[LAK] trigonal BaV2H2 (P-3m1) (remark: doubtful: it includes the strain energy of another functional's geometry): ΔEf = 0.54 eV/atom
[PBEsol] B1 zirconium(IV) carbide, at a pressure of 16 GPa: unit cell dimension a = 4.579 Å, ρ_calc = 7.142 g/cm^3, nearest-neighbor distance averaged over all atoms = 2.289 Å, shortest C nearest-neighbour distance = 2.289 Å, maximum distance from C to its first-shell neighbors = 2.289 Å, volumetric change = -5.837 %; vs lab value: ZrC (Fm-3m) at ambient pressure: a = 4.685 Å; ZrC (cubic, Fm-3m) at ambient pressure: density = 6.73 g/cm³ (293 K)